Computed values

We ran ωB97X-D3(BJ) on gaseous MgCl(NEt2)⁻ (doublet, anion of: chloro(diethylamido)magnesium) and found that its energy of zero-point vibrations is 3.777 eV.

We ran PBEsol + dilute-defect thermodynamics on HfSi2 (Cmcm) (0.2 at.% excess Si) (remark: the same calculation in r2SCAN missed its lab check on diffusion in compounds) and found that its effective activation energy for Si vacancy-mediated diffusion along the a axis at 300 °C (formation + migration) is 2.54 eV, its total effective activation energy Qa for diffusion parallel to the a axis by the Hf antisite/vacancy defect pair at 300 °C, sum of formation and migration terms is 7.11 eV and its apparent activation energy of a-axis diffusion by the Si interstitial mechanism at 300 °C, including defect formation and migration is 3.89 eV.

When the reaction SiH2Cl2(g) → SiHCl2* + H* (dissociative adsorption; SiHCl2 goes to the Ge atom and H to the Si atom) at two bonded surface atoms (bare Si and bare Ge) on H/Si(110) surface, H-covered everywhere but the reaction site (surface supercell of 1.25 nm²) is calculated with r²SCAN+rVV10 (remark: not checked against measurements), the adsorption energy prior to reaction, negative for binding is -0.40 eV and the energy of reaction, from isolated reactants to product is -2.17 eV.

We ran rev-vdW-DF2//r²SCAN+rVV10 on NH3 adsorbed on GaN(0001), with NH2 on three in four of the top Ga atoms and NH3 on the rest (coverage 0.95 per nm², intact) (remark: not checked against measurements; the slab has an unscreened polarization field) and found that its adsorption energy, defined as E(adsorbate/surface) − E(surface) − E(free adsorbate) is -0.25 eV.

We ran ωB97M(2)//PBE0-D3(BJ) on the gas-phase reaction SiH2I2 + H2O → SiHI2(OH) + H2 and found that its ΔH_rxn at 298 K is -88.4 kJ/mol.

We ran r2SCAN on Mn on an interfacial Ti site (coherent interface, C54 TiSi2(001) / O-terminated α-quartz SiO2(0001)) (one solute in every 0.59 nm², 1:1 surface cells coincident, 0.1° twist, SiO2 lattice strained by -2.9% and -3.4%, axes ordered from a (shortest) to c (longest)) (remark: not checked against measurements; an idealized interface, with no sites tried inside the SiO2; the fracture surfaces are metastable; the host has moments that may be an artifact; the conductor would break within itself first; the bare oxygen-rich face may have a lower form) and found that its E_seg^FS, substitutional solute from bulk TiSi2 to the TiSi2 fracture surface (negative = bound) is -1.58 eV.

We ran LDA on wz-GaN with a cation-site Lu concentration of 25% (fully relaxed, single Ga36Lu12N48 SQS) (remark: the same calculation in r2SCAN+rVV10 missed its lab check) and found that its ordinary component of the high-frequency dielectric tensor, E ⊥ c is 6.12 and its high-frequency dielectric constant parallel to the c axis is 6.27.

We ran r²SCAN+rVV10 on a freestanding (101)-oriented tetragonal HfO2 (P42/nmc) thin film with a thickness of 5 cation layers (indices defined for lattice constants 3.6, 3.6, 5.2 Å, nothing adsorbed) (remark: not checked against measurements; it may have no barrier to the lower form; only metastable) and found that its average metal–oxygen bond distance for surface O bonded to 3 cations is 2.22 Å, its mean QTAIM charge of surface O with 3 nearest-neighbour cations is -1.34 e, its average metal–oxygen bond distance for surface O bonded to 4 cations is 2.19 Å and its mean QTAIM charge of surface O with 4 nearest-neighbour cations is -1.33 e.

We ran rev-vdW-DF2 on AlH(CH3)2I* → Al(CH3)2I* + H* on the Al-terminated Al3Ti(110) surface and found that its length of the breaking Al-H bond in the transition state is 2.17 Å, its imaginary frequency of the transition state (magnitude, rigid slab) is 38 1/cm, its net atomic Bader charges summed over the adsorbate in the transition state is -1.70 e and its change in forward activation energy on including zero-point energy is -0.04 eV.

When an O atom (bonded to 4 In; to 3 In without the defect; 3.33 Å from the defect) at an O vacancy (charge +2; the missing O was bonded to 3 In and 1 Ga; nearest metals In at 2.4 Å, In at 2.4 Å, In at 2.7 Å, Ga at 3.0 Å and Ga at 3.5 Å) in amorphous oxide of In and Ga in the atomic ratio 3:1 is calculated with r2SCAN (remark: not checked against measurements; a learned potential made the glass; includes a lasting rearrangement of the glass; without the cell's charged background, about 0.2 eV higher per unit of positive charge; with the core hole its sign may differ), the initial-state O 1s binding energy relative to the average for oxygen in the defect-free film is -0.04 eV and the O 1s BE shift (initial state only, same atom, defective minus pristine) is 0.08 eV.

When polar orthorhombic (Pca21) ZrO2 with Mg on 3.12% of the cation sites and W on 3.12% of the cation sites (stress-free, one quasi-random Zr30MgWO64 cell) is calculated with PBEsol, the mean strain-clamped static permittivity, electronic plus ionic is 27.1, the static dielectric constant along the long a axis at fixed strain is 23.1, the static dielectric constant along b at fixed strain is 29.4 and the clamped static relative permittivity along the polar axis c is 28.7.

When the reaction HfCp(NMe2)3 → C11H22HfN3* + H* (by C-H scission; HfCp(NMe2)3 = (cyclopentadienyl)tris(dimethylamido)hafnium) on bare Cu(111) slab (supercell area of 0.88 nm²) is calculated with r²SCAN+rVV10 (remark: this method missed its lab check on barriers), the transition-state level, with the zero of energy at the separated reactants is -0.64 eV.